PBEsol predicts that Pd$_{5}$GeP in No. 123 has a min. optical phonon freq. at Γ (imag. as negative) of 80.01 cm⁻¹.
r2SCAN gives ZnCu$_{2}$Sc$_{3}$ in No. 123 (uniaxially strained by +0.5% along [110]) a min. optical phonon freq. at Γ (imag. as negative) of 102.9 cm⁻¹.